Simulation summary

At the DFT (PBEsol) level, rhombohedral aluminum carbide (R-3m, #166) (+2.4% uniaxial strain along [0001], other dimensions held) shows a calculated smallest direct gap of 1.947 eV.